According to HSE06 on r²SCAN geometries, an O atom (bonded to 2 In and 2 Ga at 1.88 to 2.27 Å) in amorphous oxide of In and Ga in the atomic ratio 2:1 (defect-free, quenched sample 5) (remark: such values missed their lab check; a learned potential made the glass) has an oxygen-17 quadrupolar coupling C_Q of 1.72 MHz.
According to LAK on r²SCAN geometries, an O atom (bonded to 2 In and 2 Ga; 2.78 Å from the defect) at an O vacancy holding two H (charge 0; as two H on metals; the missing O was bonded to 2 In and 1 Ga; nearest metals Ga at 2.0 Å, In at 2.0 Å, In at 2.2 Å, Ga at 3.2 Å and Ga at 3.4 Å) in amorphous In-Ga-Zn-O (In:Ga:Zn = 3:2:1) (remark: such values missed their lab check; a learned potential made the glass) has an oxygen-17 quadrupolar coupling C_Q of -1.47 MHz.
At the r2SCAN meta-GGA level, an O atom (bonded to 4 Zn at 1.98 to 2.27 Å) in amorphous oxide of Ga and Zn in the atomic ratio 1:5 (defect-free, quenched sample 5) (remark: such values missed their lab check; a learned potential made the glass) shows an oxygen-17 quadrupolar coupling C_Q of 3.85 MHz and an electric-field-gradient (EFG) asymmetry η of 0.61.
According to HSE06 on r²SCAN geometries, an O atom (bonded to 1 In and 2 Ga at 1.82 to 2.29 Å) in amorphous oxide of In and Ga in the atomic ratio 3:1 (defect-free, quenched sample 5) (remark: such values missed their lab check; a learned potential made the glass) has an oxygen-17 quadrupolar coupling C_Q of 4.52 MHz.
At the HSE06 on r²SCAN geometries level, an O atom (bonded to 1 Ga and 3 Zn at 1.88 to 2.34 Å) in amorphous oxide of Ga and Zn in the atomic ratio 1:1 (defect-free, quenched sample 4) (remark: such values missed their lab check; a learned potential made the glass) shows an oxygen-17 quadrupolar coupling C_Q of 2.64 MHz.
At the HSE06 on r²SCAN geometries level, an O atom (bonded to 1 In, 1 Ga and 1 Zn; 3.34 Å from the defect) at an O vacancy (charge +2; the missing O was bonded to 2 In, 1 Ga and 1 Zn; nearest metals In at 2.1 Å, Zn at 2.3 Å, Ga at 2.5 Å, In at 2.7 Å and In at 3.4 Å) in amorphous In-Ga-Zn oxide (In:Ga:Zn = 4:2:3) (remark: such values missed their lab check; a learned potential made the glass; the sign means little, as η is near 1) shows an oxygen-17 quadrupolar coupling C_Q of -5.49 MHz.
According to r2SCAN meta-GGA, an O atom (bonded to 3 Ga; 2.61 Å from the defect) at an O vacancy with one H 2.9 Å away (charge -1; as H on metal; the missing O was bonded to 3 Ga; the metals nearest to the vacant site are Ga at 1.3 Å, Ga at 1.6 Å, Ga at 2.6 Å, Ga at 3.5 Å and Ga at 3.5 Å) in amorphous Ga2O3 (remark: such values missed their lab check; a learned potential made the glass; metals trap two of the electrons) has an oxygen-17 quadrupolar coupling C_Q of 6.40 MHz and an electric-field-gradient (EFG) asymmetry η of 0.39.
According to LAK on r²SCAN geometries, an O atom (bonded to 1 In and 2 Zn; 3.83 Å from the defect) at an O vacancy with one H 2.3 Å away (charge -1; as H on metal; the missing O was bonded to 2 In and 1 Zn; the metals nearest to the vacant site are In at 1.6 Å, In at 1.8 Å, Zn at 2.3 Å, Zn at 2.8 Å and Zn at 3.3 Å) in amorphous In-Ga-Zn oxide (In:Ga:Zn = 2:1:2) (remark: such values missed their lab check; a learned potential made the glass; metals trap two of the electrons, and in HSE06 such forms are almost never as stable as charge +1) has an oxygen-17 quadrupolar coupling C_Q of 4.41 MHz.
According to HSE06 on r²SCAN geometries, an O atom (bonded to 1 Ga and 2 Zn; 3.10 Å from the defect) at an O vacancy holding two H (charge 0; as two H on metals; the missing O was bonded to 1 Ga and 3 Zn; nearest metals Ga at 1.7 Å, Zn at 2.2 Å, Zn at 2.4 Å, Zn at 2.5 Å and Zn at 3.3 Å) in amorphous oxide of Ga and Zn in the atomic ratio 1:2 (remark: such values missed their lab check; a learned potential made the glass; includes a lasting rearrangement of the glass) has an oxygen-17 quadrupolar coupling C_Q of 4.62 MHz.
According to r2SCAN meta-GGA, an O atom (bonded to 2 Ga and 1 Zn; to 2 Ga and 2 Zn without the defect; 2.62 Å from the defect) at an O vacancy holding one H (charge -1; as H on metal; the missing O was bonded to 1 In, 1 Ga and 2 Zn; nearest metals Zn at 1.9 Å, Zn at 2.0 Å, Ga at 2.2 Å, In at 2.2 Å and Ga at 3.4 Å) in amorphous In-Ga-Zn-O (In:Ga:Zn = 1:4:1) (remark: such values missed their lab check; a learned potential made the glass; metals trap two of the electrons, and in HSE06 such forms are almost never as stable as charge +1; includes a lasting rearrangement of the glass) has an oxygen-17 quadrupolar coupling C_Q of 5.03 MHz and an electric-field-gradient (EFG) asymmetry η of 0.61.
At the r2SCAN meta-GGA level, an O atom (bonded to 2 Ga and 2 Zn; 3.64 Å from the defect) at interstitial H (charge -1; as a hydroxyl; nearest metals Zn at 2.4 Å, Ga at 2.4 Å, Ga at 2.4 Å, Zn at 2.5 Å and Ga at 2.6 Å) in amorphous oxide of Ga and Zn in the atomic ratio 2:1 (remark: such values missed their lab check; a learned potential made the glass; metals trap two of the electrons; includes a lasting rearrangement of the glass) shows an oxygen-17 quadrupolar coupling C_Q of 3.49 MHz and an electric-field-gradient (EFG) asymmetry η of 0.66.
At the HSE06 on r²SCAN geometries level, an O atom (bonded to 1 In and 2 Ga at 1.83 to 2.16 Å) in amorphous oxide of In and Ga in the atomic ratio 1:1 (defect-free, quenched sample 8) (remark: such values missed their lab check; a learned potential made the glass) shows an oxygen-17 quadrupolar coupling C_Q of 5.34 MHz.
At the HSE06 on r²SCAN geometries level, an O atom (bonded to 4 Zn at 1.91 to 1.97 Å) in amorphous oxide of In and Zn in the atomic ratio 1:2 (defect-free, quenched sample 3) (remark: such values missed their lab check; a learned potential made the glass) shows an oxygen-17 quadrupolar coupling C_Q of -1.79 MHz.
At the HSE06 on r²SCAN geometries level, an O atom (bonded to 2 In and 2 Zn; 3.26 Å from the defect) at an O vacancy holding one H (charge -1; as H on metal; the missing O was bonded to 1 In and 3 Zn; nearest metals Zn at 1.7 Å, Zn at 1.9 Å, Zn at 2.0 Å, In at 2.4 Å and Zn at 3.6 Å) in amorphous In-Ga-Zn oxide (In:Ga:Zn = 1:1:4) (remark: such values missed their lab check; a learned potential made the glass; it may ionize in a larger cell; metals trap two of the electrons, and in HSE06 such forms are almost never as stable as charge +1; includes a lasting rearrangement of the glass) shows an oxygen-17 quadrupolar coupling C_Q of -2.09 MHz.
According to r2SCAN meta-GGA, an O atom (bonded to 1 In and 3 Zn; 2.93 Å from the defect) at an O vacancy holding two H (charge 0; as two H on metals; the missing O was bonded to 2 In and 2 Zn; nearest metals Zn at 2.1 Å, Zn at 2.1 Å, In at 2.2 Å, In at 2.8 Å and Zn at 3.2 Å) in amorphous oxide of In and Zn in the atomic ratio 1:5 (remark: such values missed their lab check; a learned potential made the glass) has an oxygen-17 quadrupolar coupling C_Q of -3.28 MHz and an electric-field-gradient (EFG) asymmetry η of 0.78.
At the HSE06 on r²SCAN geometries level, an O atom (bonded to 3 In and 1 Zn; 2.84 Å from the defect) at an O vacancy holding one H (charge -1; as H on metal; the missing O was bonded to 2 In and 2 Zn; nearest metals In at 2.2 Å, In at 2.3 Å, Zn at 2.4 Å, Ga at 2.9 Å and Zn at 3.0 Å) in amorphous In-Ga-Zn-O (In:Ga:Zn = 2:1:3) (remark: such values missed their lab check; a learned potential made the glass; it may ionize in a larger cell; metals trap two of the electrons, and in HSE06 such forms are almost never as stable as charge +1) shows an oxygen-17 quadrupolar coupling C_Q of -2.11 MHz.
According to r2SCAN meta-GGA, an O atom (bonded to 2 In, 1 Ga and 1 Zn; 2.99 Å from the defect) at an O vacancy holding two H (charge 0; as two H on metals; the missing O was bonded to 2 Ga and 1 Zn; nearest metals Zn at 1.7 Å, Ga at 1.9 Å, Ga at 2.1 Å, Ga at 3.1 Å and Zn at 3.3 Å) in amorphous In-Ga-Zn oxide (In:Ga:Zn = 1:2:1) (remark: such values missed their lab check; a learned potential made the glass) has an oxygen-17 quadrupolar coupling C_Q of 1.40 MHz and an electric-field-gradient (EFG) asymmetry η of 0.71.
At the r2SCAN meta-GGA level, an O atom (bonded to 4 In and 1 Zn; 3.46 Å from the defect) at an O vacancy (charge +2; the missing O was bonded to 2 In and 1 Zn; nearest metals Zn at 2.3 Å, In at 2.5 Å, In at 2.9 Å, Zn at 3.2 Å and In at 3.2 Å) in amorphous oxide of In and Zn in the atomic ratio 5:1 (remark: such values missed their lab check; a learned potential made the glass) shows an oxygen-17 quadrupolar coupling C_Q of -2.03 MHz and an electric-field-gradient (EFG) asymmetry η of 0.61.
According to LAK on r²SCAN geometries, an O atom (bonded to 1 In, 1 Ga and 1 Zn; 3.00 Å from the defect) at an O vacancy holding one H (charge +1; as H on metal; the missing O was bonded to 1 Ga and 3 Zn; nearest metals Zn at 1.8 Å, Zn at 1.8 Å, Zn at 2.7 Å, Zn at 2.9 Å and Ga at 2.9 Å) in amorphous In-Ga-Zn oxide (In:Ga:Zn = 1:3:6) (remark: such values missed their lab check; a learned potential made the glass; includes a lasting rearrangement of the glass) has an oxygen-17 quadrupolar coupling C_Q of 4.14 MHz.
At the HSE06 on r²SCAN geometries level, an O atom (bonded to 4 In; 3.55 Å from the defect) at interstitial H (charge -1; as a hydroxyl; nearest metals In at 2.3 Å, In at 2.7 Å, In at 2.7 Å, In at 2.8 Å and In at 3.1 Å) in amorphous form of In2O3 (remark: such values missed their lab check; a learned potential made the glass; it may ionize in a larger cell; metals trap two of the electrons, and in HSE06 such forms are almost never as stable as charge +1; includes a lasting rearrangement of the glass) shows an oxygen-17 quadrupolar coupling C_Q of -2.48 MHz.
At the LAK on r²SCAN geometries level, an O atom (bonded to 1 In and 2 Ga; 3.54 Å from the defect) at an O vacancy holding one H (charge -1; as H on metal; the missing O was bonded to 1 In and 2 Ga; nearest metals Ga at 1.4 Å, Ga at 1.6 Å, In at 2.4 Å, Ga at 2.9 Å and Ga at 3.4 Å) in amorphous oxide of In and Ga in the atomic ratio 1:5 (remark: such values missed their lab check; a learned potential made the glass; metals trap two of the electrons, and in HSE06 such forms are almost never as stable as charge +1; the sign means little, as η is near 1) shows an oxygen-17 quadrupolar coupling C_Q of 4.73 MHz.
At the r2SCAN meta-GGA level, an O atom (bonded to 3 Ga; 3.74 Å from the defect) at interstitial H (charge +1; as a hydroxyl; nearest metals Ga at 2.3 Å, Ga at 2.3 Å, Ga at 2.5 Å, Ga at 3.3 Å and Ga at 3.3 Å) in amorphous Ga-Zn oxide (Ga:Zn = 5:1) (remark: such values missed their lab check; a learned potential made the glass) shows an oxygen-17 quadrupolar coupling C_Q of 5.28 MHz and an electric-field-gradient (EFG) asymmetry η of 0.38.
At the r2SCAN meta-GGA level, an O atom (bonded to 3 In; 1.88 Å from the defect) at interstitial H (charge +1; as a hydroxyl; nearest metals In at 2.4 Å, Zn at 2.5 Å, Zn at 2.6 Å, In at 2.6 Å and In at 2.6 Å) in amorphous In-Ga-Zn oxide (In:Ga:Zn = 3:1:1) (remark: such values missed their lab check; a learned potential made the glass) shows an oxygen-17 quadrupolar coupling C_Q of 5.56 MHz and an electric-field-gradient (EFG) asymmetry η of 0.15.
According to r2SCAN meta-GGA, an O atom (of a hydroxyl; neighbours In at 2.22 Å (which has 5 O), In at 2.30 Å (5 O), In at 2.44 Å (6 O); H at 0.975 Å; 0.98 Å from the defect) at two interstitial H from a split H2 (charge 0; as one H on metal and a hydroxyl; the metals nearest to either H are Zn at 1.7 Å, In at 2.1 Å, In at 2.6 Å, In at 2.8 Å and In at 2.9 Å) in amorphous oxide of In and Zn in the atomic ratio 2:1 (remark: such values missed their lab check; a learned potential made the glass) has an oxygen-17 quadrupolar coupling C_Q of -5.22 MHz and an electric-field-gradient (EFG) asymmetry η of 0.38.
At the LAK on r²SCAN geometries level, an O atom (bonded to 2 In and 2 Zn; 3.57 Å from the defect) at an O vacancy with one H 2.8 Å away (charge -1; as H on metal; the missing O was bonded to 2 In, 1 Ga and 1 Zn; the metals nearest to the vacant site are In at 1.5 Å, In at 2.1 Å, Zn at 2.2 Å, Ga at 2.2 Å and Ga at 3.4 Å) in amorphous In-Ga-Zn-O (In:Ga:Zn = 3:1:2) (remark: such values missed their lab check; a learned potential made the glass; metals trap two of the electrons, and in HSE06 such forms are almost never as stable as charge +1) shows an oxygen-17 quadrupolar coupling C_Q of -2.90 MHz.
According to LAK on r²SCAN geometries, an O atom (bonded to 3 In and 1 Zn; 3.93 Å from the defect) at interstitial H (charge -1; as H on metal; nearest metals Ga at 1.6 Å, In at 2.9 Å, In at 3.1 Å, Zn at 3.2 Å and In at 3.3 Å) in amorphous In-Ga-Zn-O (In:Ga:Zn = 10:1:1) (remark: such values missed their lab check; a learned potential made the glass; the structure isn't a minimum in HSE06; usually not the lowest form at this charge) has an oxygen-17 quadrupolar coupling C_Q of 2.17 MHz.
At the LAK on r²SCAN geometries level, an O atom (bonded to 1 In and 3 Ga; 3.92 Å from the defect) at an O vacancy (charge +2; the missing O was bonded to 1 In and 2 Ga; nearest metals Ga at 1.7 Å, Ga at 2.0 Å, In at 2.5 Å, Ga at 3.0 Å and Ga at 3.0 Å) in amorphous oxide of In and Ga in the atomic ratio 1:2 (remark: such values missed their lab check; a learned potential made the glass) shows an oxygen-17 quadrupolar coupling C_Q of -1.73 MHz.
According to r2SCAN meta-GGA, an O atom (bonded to 1 In, 2 Ga and 1 Zn at 1.89 to 2.19 Å) in amorphous In-Ga-Zn oxide (In:Ga:Zn = 2:3:1) (defect-free, quenched sample 5) (remark: such values missed their lab check; a learned potential made the glass) has an oxygen-17 quadrupolar coupling C_Q of 4.31 MHz and an electric-field-gradient (EFG) asymmetry η of 0.40.
According to LAK on r²SCAN geometries, an O atom (bonded to 1 In, 1 Ga and 1 Zn; 3.60 Å from the defect) at interstitial H (charge +1; as a hydroxyl; nearest metals Zn at 2.4 Å, Ga at 2.5 Å, In at 2.6 Å, In at 2.8 Å and In at 2.9 Å) in amorphous In-Ga-Zn-O (In:Ga:Zn = 4:1:1) (remark: such values missed their lab check; a learned potential made the glass) has an oxygen-17 quadrupolar coupling C_Q of 5.47 MHz.
According to HSE06 on r²SCAN geometries, an O atom (bonded to 1 In and 3 Zn; 2.53 Å from the defect) at interstitial H (charge -1; as H on metal; nearest metals Zn at 1.6 Å, Zn at 1.7 Å, Zn at 2.0 Å, Zn at 2.6 Å and Zn at 3.4 Å) in amorphous In-Zn oxide (In:Zn = 1:3) (remark: such values missed their lab check; a learned potential made the glass; usually not the lowest form at this charge) has an oxygen-17 quadrupolar coupling C_Q of -0.89 MHz.
According to HSE06 on r²SCAN geometries, an O atom (bonded to 2 In, 1 Ga and 1 Zn; 2.67 Å from the defect) at an O vacancy holding one H (charge -1; as H on metal; the missing O was bonded to 2 In and 1 Ga; nearest metals Ga at 1.6 Å, In at 1.7 Å, In at 2.4 Å, Zn at 3.3 Å and Zn at 3.7 Å) in amorphous In-Ga-Zn-O (In:Ga:Zn = 5:1:6) (remark: such values missed their lab check; a learned potential made the glass; it may ionize in a larger cell; metals trap two of the electrons, and in HSE06 such forms are almost never as stable as charge +1) has an oxygen-17 quadrupolar coupling C_Q of 3.20 MHz.